Computed values

D03-ordered triiron aluminide, Cd<sub>Al</sub>, site fraction 1/8 / DFT-PBE / energy of substitution 2.46 eV